Calculated properties

Si(100)-(2×1) with the dangling bond of every dimer atom saturated by one H, surface Si atom (bonded to 2 H and 2 Si; 0.1 Å above the adsorbate-free surface's top heavy atom) beside reacted SF6 (split into F4S (with no bond to the surface) and 2 × F (on Si)), adsorbed at a surface density of 0.85 × 10¹⁴ per cm²; r²SCAN on r²SCAN+rVV10 geometries (remark: other products may be lower); Bader charge of Si (ground state) 1.30 e; Bader charge of Si (with the core hole, counting its charge) 0.03 e
Ru(0001), with a quarter layer of O in hcp hollows (2×2), Si atom (bonded to 2 H and 2 Cl) of intact adsorbed SiH2Cl2, coverage 0.99 per nm²; r²SCAN on r²SCAN+rVV10 geometries (remark: at best metastable, as a reacted form is lower); Bader charge of Si (ground state) 2.71 e; Bader charge of Si (with the core hole, counting its charge) 1.75 e; adsorbate's gain of Bader electrons with the core hole (which overstates the charge transfer) 0.60